First-principles data

Within r2SCAN, double perovskite Sr2AlTaO6 (Fm-3m) is found to have an atomic volume of 11.8 Å³/atom.